Relaxed structures from a DFT study of As on Al's site in Al2O3 (R-3c)

They can include metastable forms and reference structures, such as a clean host or a free molecule. Learned potentials proposed many of the starting structures, and made any amorphous part.

A periodic cell (Al75AsO114, charge -3, net moment 1 μB), relaxed in HSE06:
190
Lattice="4.7596 10.9917 -4.3321 7.1393 -9.6178 -4.3321 -11.8989 -1.374 -4.3321" pbc="T T T"
Al -0.024 -0.016 -11.089
Al -0.016 -2.752 -10.59
Al -2.387 1.361 -10.592
Al 2.369 1.357 -10.6
O -0.731 1.262 -9.754
O 1.636 2.84 -9.761
O -0.926 4.121 -9.759
O -3.125 5.37 -9.756
O -3.106 -5.392 -9.735
O -0.924 -4.132 -9.736
O -3.113 -2.865 -9.727
O 1.634 -2.874 -9.729
O -0.728 -1.265 -9.739
O 3.989 -1.28 -9.74
O -3.308 -0.004 -9.73
O 1.449 -0.006 -9.74
O 3.983 1.268 -9.737
O -3.102 2.863 -9.743
O 6.072 0.066 -9.568
O 8.655 1.351 -9.551
Al 7.128 -1.341 -8.954
Al -4.761 -5.495 -8.908
Al -0.003 -5.502 -8.907
Al -2.376 -1.379 -8.895
Al 2.362 -1.385 -8.903
Al -4.762 2.744 -8.91
Al -0.012 2.74 -8.919
Al 4.757 2.733 -8.908
Al -2.444 6.845 -8.907
Al 9.516 -0.005 -8.595
Al -4.766 -8.252 -8.44
Al -2.384 -4.126 -8.428
Al 2.372 -4.115 -8.42
Al -4.756 0 -8.422
Al 0.004 -0.007 -8.437
Al 4.725 -0.001 -8.364
Al -2.388 4.121 -8.432
Al 2.37 4.061 -8.437
Al -4.779 8.242 -8.42
O -3.843 -9.626 -7.585
O -1.654 -8.364 -7.594
O -6.408 -8.346 -7.58
O -4.038 -6.771 -7.588
O 0.717 -6.75 -7.584
O -6.224 -5.501 -7.578
O -1.467 -5.511 -7.598
O 3.303 -5.447 -7.566
O -4.043 -4.249 -7.583
O 0.729 -4.239 -7.595
O 5.487 -4.205 -7.583
O -6.404 -2.64 -7.56
O -1.655 -2.638 -7.585
O 3.096 -2.633 -7.566
O -3.839 -1.374 -7.569
O 0.914 -1.384 -7.575
O -6.401 -0.115 -7.563
O -1.633 -0.115 -7.614
O 3.087 -0.12 -7.561
O -4.028 1.51 -7.611
O 0.737 1.48 -7.601
O 10.234 1.502 -7.559
O 3.298 2.707 -7.588
O -6.215 2.751 -7.576
O -1.454 2.758 -7.623
O -4.036 4.014 -7.588
O 0.714 3.985 -7.595
O 5.481 4.007 -7.579
O 3.107 5.436 -7.593
O -6.414 5.588 -7.57
O -1.667 5.583 -7.579
O -3.898 6.827 -7.594
O 0.931 6.774 -7.623
O -1.818 8.059 -7.616
O -4.032 9.728 -7.579
O 7.826 -2.676 -7.502
O 5.647 -1.384 -7.543
O 10.467 -1.374 -7.536
O 7.845 -0.127 -7.546
O 5.466 1.499 -7.535
O 8.038 2.798 -7.508
O -6.376 8.12 -7.527
Al 9.509 -2.727 -6.755
Al -2.345 1.392 -6.794
Al 4.718 5.501 -6.76
Al -7.143 -6.878 -6.743
Al -2.383 -6.882 -6.75
Al 2.379 -6.843 -6.729
Al -4.745 -2.754 -6.713
Al -0.016 -2.765 -6.729
Al 4.753 -2.745 -6.722
Al -7.127 1.378 -6.728
Al 2.37 1.37 -6.73
Al 7.145 1.362 -6.743
Al -4.785 5.481 -6.736
Al 0.013 5.491 -6.731
Al -2.367 9.607 -6.712
Al -4.759 -5.505 -6.262
Al -0.004 -5.518 -6.274
Al 4.766 -5.487 -6.261
Al 7.136 -1.375 -6.274
Al -4.742 2.749 -6.263
Al 4.762 2.747 -6.255
Al -9.517 2.753 -6.263
Al 0.02 2.775 -6.28
Al -2.411 6.864 -6.267
Al 7.12 6.861 -6.264
Al 2.372 -9.695 -6.188
Al -7.126 -1.384 -6.235
Al -2.393 -1.371 -6.221
Al 2.367 -1.379 -6.248
Al 2.385 6.976 -6.242
O -3.08 0.235 -5.571
O -0.712 -4.046 -5.486
O -3.305 -2.827 -5.456
O -0.886 1.43 -5.492
O -3.08 2.711 -5.454
O 1.64 -8.124 -5.411
O 6.404 -8.113 -5.412
O -0.924 -6.905 -5.446
O 3.838 -6.841 -5.398
O -3.108 -5.647 -5.441
O 1.647 -5.607 -5.419
O 6.414 -5.596 -5.418
O -5.529 -4.04 -5.412
O 4.03 -4.004 -5.408
O -8.085 -2.755 -5.425
O 1.456 -2.752 -5.409
O 6.202 -2.743 -5.387
O -10.259 -1.486 -5.419
O -5.478 -1.503 -5.378
O -0.731 -1.479 -5.405
O 4.018 -1.483 -5.395
O -7.86 0.105 -5.406
O 1.657 0.117 -5.419
O 6.405 0.106 -5.391
O -10.435 1.381 -5.41
O -5.676 1.374 -5.426
O 3.842 1.37 -5.399
O -7.864 2.629 -5.415
O 6.402 2.63 -5.396
O 1.672 2.651 -5.436
O -5.487 4.224 -5.414
O 4.038 4.214 -5.398
O -0.722 4.252 -5.424
O -3.319 5.509 -5.413
O 1.454 5.496 -5.415
O 6.224 5.48 -5.418
O 4.051 6.722 -5.392
O -0.755 6.766 -5.42
O 6.405 8.343 -5.414
O 3.924 9.64 -5.28
O 1.672 8.197 -5.179
Al 4.743 -8.235 -4.551
Al -2.336 -4.195 -4.551
Al 2.38 -4.127 -4.567
Al -9.527 -0.011 -4.584
Al -4.668 0.049 -4.566
Al 4.765 -0.005 -4.553
Al 0.012 0.066 -4.575
Al 2.379 4.14 -4.583
Al -2.371 4.169 -4.572
Al 4.746 8.242 -4.556
Al 2.37 -6.876 -4.084
Al -4.859 -2.862 -4.056
Al 0 -2.76 -4.071
Al 4.759 -2.746 -4.078
Al -7.122 1.358 -4.079
Al 2.417 1.391 -4.084
Al -2.374 1.476 -4.131
Al 0.012 5.518 -4.087
Al 4.758 5.493 -4.102
O 3.119 -5.386 -3.254
O 0.968 -4.151 -3.258
O -1.475 -3.227 -3.278
O -1.299 0.295 -3.33
O 0.826 1.315 -3.257
O -4.036 1.453 -3.329
O -1.636 2.937 -3.264
O 0.93 4.123 -3.251
O 3.108 -2.852 -3.244
O 0.716 -1.257 -3.25
As -2.928 -1.164 -3.22
O -6.197 0.007 -3.22
O 3.317 0 -3.242
O 3.133 2.873 -3.245
O 3.106 5.386 -3.243
O -4.573 -1.872 -2.641
Al 2.353 -1.358 -2.397
Al 0.013 2.726 -2.425
Al -0.112 -0.061 -1.927

A periodic cell (Al75AsO114, charge -4), relaxed in HSE06:
190
Lattice="4.7596 10.9917 -4.3321 7.1393 -9.6178 -4.3321 -11.8989 -1.374 -4.3321" pbc="T T T"
Al -0.019 -0.007 -11.112
Al -0.018 -2.739 -10.606
Al -2.373 1.345 -10.582
Al 2.378 1.366 -10.605
O -0.661 1.32 -9.869
O -3.115 -5.396 -9.76
O -0.905 -4.175 -9.828
O -3.099 -2.875 -9.786
O 1.645 -2.867 -9.755
O -0.705 -1.251 -9.805
O 4.024 -1.256 -9.753
O -3.339 -0.003 -9.8
O 1.485 -0.002 -9.767
O 4.024 1.26 -9.752
O 6.2 0.005 -9.75
O -3.097 2.849 -9.735
O 1.658 2.838 -9.749
O -0.922 4.132 -9.744
O -3.141 5.347 -9.723
Al -4.759 -5.489 -8.895
Al -0.004 -5.497 -8.926
Al 2.383 -1.379 -8.9
Al 7.149 -1.365 -8.902
Al -4.754 2.739 -8.887
Al -0.011 2.743 -8.922
Al 4.756 2.735 -8.903
Al -2.449 6.845 -8.895
Al -2.375 -1.361 -8.753
Al 9.514 0.004 -8.595
Al -2.389 -4.137 -8.479
Al -4.762 0.01 -8.459
Al 0.028 0.007 -8.503
Al -4.76 -8.24 -8.417
Al 2.383 -4.118 -8.419
Al 4.76 -0.006 -8.422
Al -2.382 4.108 -8.403
Al 2.375 4.098 -8.429
Al -4.769 8.256 -8.433
O -1.624 0.097 -7.922
O -1.575 -2.734 -7.785
O -3.931 -1.375 -7.746
O -3.811 -9.624 -7.605
O -1.658 -8.355 -7.587
O -6.414 -8.34 -7.584
O -4.032 -6.769 -7.581
O 0.722 -6.757 -7.576
O -6.217 -5.506 -7.576
O -1.464 -5.521 -7.608
O -4.043 -4.256 -7.612
O 0.738 -4.263 -7.602
O 5.498 -4.198 -7.579
O 7.857 -2.652 -7.567
O -6.398 -2.625 -7.576
O 3.131 -2.637 -7.593
O 0.954 -1.396 -7.64
O 5.675 -1.375 -7.588
O 10.452 -1.375 -7.612
O -6.428 -0.1 -7.596
O 3.118 -0.115 -7.583
O 7.859 -0.128 -7.598
O -4.037 1.51 -7.589
O 0.742 1.492 -7.606
O 5.485 1.488 -7.589
O 10.245 1.493 -7.605
O 3.301 2.732 -7.585
O -6.229 2.754 -7.577
O -1.448 2.766 -7.59
O -4.041 4.022 -7.581
O 0.726 4.02 -7.58
O 5.478 4.001 -7.571
O -6.401 5.606 -7.596
O 3.105 5.558 -7.584
O -3.856 6.871 -7.582
O -6.386 8.13 -7.583
O -1.677 8.127 -7.574
O -4.022 9.731 -7.587
O 3.294 -5.454 -7.533
O 8.05 2.775 -7.548
O -1.677 5.599 -7.546
O 0.909 6.844 -7.517
Al -0.081 -2.794 -6.87
Al -4.623 -2.666 -6.763
Al 9.522 -2.72 -6.766
Al -2.319 1.247 -6.754
Al 7.161 1.358 -6.757
Al -7.121 -6.883 -6.717
Al -2.394 -6.874 -6.741
Al 2.375 -6.855 -6.705
Al 4.769 -2.731 -6.719
Al -7.145 1.376 -6.743
Al 2.372 1.357 -6.744
Al -4.773 5.493 -6.73
Al -0.007 5.512 -6.716
Al 4.738 5.479 -6.729
Al -2.372 9.626 -6.736
Al 0.005 -5.526 -6.268
Al -7.128 -1.397 -6.275
Al 7.161 -1.355 -6.257
Al 4.761 2.735 -6.258
Al -9.528 2.756 -6.272
Al -0.002 2.813 -6.28
Al -2.38 6.884 -6.256
Al 2.436 -9.62 -6.22
Al 4.783 -5.494 -6.245
Al -4.772 -5.443 -6.235
Al 2.34 -1.432 -6.232
Al -4.72 2.733 -6.235
Al 2.363 6.916 -6.242
Al 7.135 6.854 -6.243
O -0.173 -1.741 -5.466
As -2.016 -1.044 -5.512
O 6.359 0.124 -5.478
O 1.634 -8.138 -5.388
O 6.449 -8.085 -5.361
O -0.918 -6.9 -5.426
O 3.845 -6.852 -5.392
O -3.109 -5.681 -5.415
O 1.658 -5.646 -5.396
O 6.433 -5.589 -5.412
O -5.65 -4.085 -5.397
O -0.715 -4.097 -5.438
O 4.112 -4.029 -5.385
O -3.535 -3.122 -5.391
O 1.701 -2.902 -5.384
O -8.086 -2.74 -5.408
O 6.227 -2.728 -5.409
O -10.253 -1.481 -5.418
O -5.497 -1.485 -5.428
O 4.033 -1.489 -5.411
O -7.882 0.101 -5.43
O 1.653 0.13 -5.434
O -10.424 1.383 -5.424
O -5.756 1.408 -5.407
O 3.831 1.373 -5.418
O -0.922 1.602 -5.372
O -7.894 2.638 -5.421
O 6.392 2.647 -5.411
O 1.659 2.652 -5.433
O -3.127 2.814 -5.37
O -5.489 4.233 -5.418
O 4.03 4.219 -5.415
O -0.715 4.299 -5.409
O -3.313 5.54 -5.403
O 1.467 5.495 -5.399
O 6.218 5.476 -5.407
O 4.037 6.736 -5.416
O -0.744 6.777 -5.403
O 1.623 8.306 -5.371
O 6.414 8.342 -5.411
O 3.887 9.617 -5.382
O 3.962 -9.671 -5.305
O -3.364 0.502 -5.349
Al -0.08 0.036 -4.695
Al 4.764 -8.244 -4.563
Al -2.368 -4.171 -4.6
Al 2.491 -4.206 -4.551
Al -9.525 -0.003 -4.59
Al 4.762 -0.002 -4.581
Al 2.38 4.121 -4.579
Al -2.364 4.201 -4.558
Al 4.75 8.252 -4.582
Al -4.852 0.016 -4.549
Al 2.374 -6.902 -4.077
Al -4.807 -2.844 -4.137
Al 0.159 -2.839 -4.131
Al 4.785 -2.733 -4.062
Al -7.165 1.39 -4.098
Al 2.359 1.364 -4.099
Al -2.435 1.504 -4.081
Al 0.014 5.511 -4.087
Al 4.762 5.497 -4.091
O -1.57 -2.978 -3.258
O -4.113 -1.269 -3.26
O -6.256 0.016 -3.254
O 3.293 -0.012 -3.26
O 0.733 1.27 -3.254
O 3.104 2.856 -3.259
O 0.921 4.118 -3.251
O 3.101 5.377 -3.266
O 3.129 -5.413 -3.236
O 0.965 -4.182 -3.222
O 3.147 -2.879 -3.195
Al -2.304 -1.331 -3.194
O 0.706 -1.271 -3.218
O -4.078 1.302 -3.169
O -1.651 2.94 -3.215
O -1.534 0.269 -2.993
Al 2.356 -1.374 -2.406
Al 0.005 2.737 -2.4
Al -0.05 -0.006 -1.914
